Formula; Symmetry; System; Method; Remark; Result
OsAl; Pm-3m, no. 221; free-standing (110) slab, 4.03 nm thick,, 19-layer slab at 300 K, current in the [1-10] direction; PBEsol + non-self-consistent spin-orbit coupling on rescaled r2SCAN geometries; not checked against measurements; "ballistic conductance per unit width 43.5 G₀/nm; ballistic Landauer conductance per cross-sectional area G/A 0.838 ×10¹⁵ S/m²; per-area ballistic conductance ratio (G/A)/(G/A)_bulk 0.670; conductivity relative to bulk at the same constant relaxation time 0.544"
Ta2N; P-3m1, no. 164; free-standing (01-11) slab, 0.47 nm thick,, atomic layers: 6, termination: Ta on N (both faces), unrelaxed first interlayer spacing: 0.18 Å, temperature: 300 K, current direction: [2-1-10]; RPBE on rescaled r2SCAN geometries; not checked against measurements; "ballistic conductance per unit width 3.39 G₀/nm; ballistic Landauer conductance per cross-sectional area G/A 0.556 ×10¹⁵ S/m²; per-area ballistic conductance ratio (G/A)/(G/A)_bulk 0.818; conductivity relative to bulk at the same constant relaxation time 0.471"
Co; P6_3/mmc, no. 194; free-standing (0001) slab, 1.19 nm thick,, 6 atomic planes, ordered array of 9.6 O adatoms per nm² on the upper surface, at 300 K, current flow in the [1-100] direction; r2SCAN on rescaled PBEsol geometries; not checked against measurements; "ballistic conductance per unit width 12.3 G₀/nm; ballistic Landauer conductance per cross-sectional area G/A 0.795 ×10¹⁵ S/m²; per-area ballistic conductance ratio (G/A)/(G/A)_bulk 0.773; conductivity relative to bulk at the same constant relaxation time 0.666; percentage of ballistic conductance carried by majority-spin electrons 48 %"
Mo3Al; Pm-3n; free-standing 1.18 nm thick (100) film, 9 atomic layers, both faces Al/Mo-terminated, 300 K, current along the more conductive in-plane <100> axis; PBEsol + non-self-consistent spin-orbit coupling on rescaled r2SCAN geometries; not checked against measurements; "ballistic Landauer conductance per unit width at μ − EF = -0.2 eV 11.2 G₀/nm; ballistic Landauer conductance per unit width at μ − EF = -0.1 eV 11.7 G₀/nm; ballistic Landauer conductance per unit width at μ − EF = +0.1 eV 12.1 G₀/nm; ballistic Landauer conductance per unit width at μ − EF = +0.2 eV 11.9 G₀/nm"
PtAl; P2_13, no. 198; free-standing (100) slab, 1.22 nm thick,, 10 atomic layers, Al/Pt termination on both surfaces, each cut 0.92 Å above the next Al/Pt layer, ordered N adlayer on the top surface at 4.2 atoms/nm², T = 300 K, transport along the higher-conductance in-plane <100> direction; r2SCAN; "not checked against measurements; the adsorbed layer is unstable against desorbing as molecules"; "ballistic conductance per unit width 3.72 G₀/nm; ballistic Landauer conductance per cross-sectional area G/A 0.236 ×10¹⁵ S/m²; per-area ballistic conductance ratio (G/A)/(G/A)_bulk 1.17; conductivity relative to bulk at the same constant relaxation time 0.931; ballistic conductance ratio G/G_clean (same crystallographic direction) 0.744"
WC; P-6m2, no. 187; free-standing (0001) slab, 0.71 nm thick,, 5 atomic layers, W-terminated on both sides, ordered O adlayer of 6.8 atoms/nm² on the top surface, T = 300 K, transport along [1-100]; PBEsol on rescaled r2SCAN geometries; not checked against measurements; "ballistic Landauer conductance per unit width at μ − EF = -0.2 eV 5.09 G₀/nm; ballistic Landauer conductance per unit width at μ − EF = -0.1 eV 4.79 G₀/nm; ballistic Landauer conductance per unit width at μ − EF = +0.1 eV 4.57 G₀/nm; ballistic Landauer conductance per unit width at μ − EF = +0.2 eV 4.46 G₀/nm"
Ru2Al3; I4/mmm, no. 139; free-standing (001) slab, 0.71 nm thick,, atomic layers: 5, termination: Al on Ru (both faces), unrelaxed first interlayer spacing: 1.26 Å, temperature: 300 K, current direction: [010]; PBEsol + non-self-consistent spin-orbit coupling on rescaled r2SCAN geometries; not checked against measurements; "ballistic conductance per unit width 4.55 G₀/nm; ballistic Landauer conductance per cross-sectional area G/A 0.494 ×10¹⁵ S/m²; per-area ballistic conductance ratio (G/A)/(G/A)_bulk 1.01; conductivity relative to bulk at the same constant relaxation time 1.20"
TiSi2; Fddd, no. 70; free-standing (010) slab, 1.24 nm thick,, a < b < c, 18 atomic layers thick, both surfaces Si-terminated and cut 0.72 Å above the next Ti layer, ordered F adlayer of 4.9 atoms/nm² on the top surface, transport along [10-1] at 300 K; r2SCAN; not checked against measurements; "ballistic conductance per unit width 5.68 G₀/nm; ballistic Landauer conductance per cross-sectional area G/A 0.356 ×10¹⁵ S/m²; per-area ballistic conductance ratio (G/A)/(G/A)_bulk 0.611; conductivity relative to bulk at the same constant relaxation time 0.380; ballistic conductance ratio G/G_clean (same crystallographic direction) 0.772"